DFT results

When Rb₂BaSnO₄ (I4̄, No. 82) is calculated with r²SCAN shifted to the HSE06 gap, the n(0) is 1.71, the optical dielectric constant is 2.92, the refractive index at 589 nm is 1.74, the optical birefringence (λ → ∞) is 0.032, the Δn at 589 nm is 0.032 and the reciprocal dispersive power is 30.
When Pd₂IrTe₆ (C2/m, No. 12) is calculated with r²SCAN+rVV10, the volume is 26.8 Å3/atom.
We ran r²SCAN+rVV10 shifted to the HSE06 gap on HgI₂Cl (P1, No. 1) and found that its calculated onset–gap separation (E_onset − E_gap) is 0.12 eV, its absorption threshold for vertical transitions at α = 10 μm⁻¹ is 3.10 eV, its α_dir(589 nm) is 0.00 per μm and its ideal solar conversion efficiency of a 0.5 micron thick PV cell without phonon-assisted absorption is 6.7 %.
We ran DFT-r2SCAN on YHf4Ir5 (P4/mmm) and found that its DOS at the Fermi level is 0.61 per eV per atom.